DFT results

When dissolved Ge in NiSi2 (Fm-3m) (rich limits set by the pure elements or spontaneous vacancies, ignoring other compounds) is calculated with r2SCAN (remark: not checked against measurements), the equilibrium E_a for interstitial diffusion from the ground-state site, Ni-rich is 5.58 eV and the equilibrium E_a for interstitial diffusion from the ground-state site, Si-rich is 5.42 eV.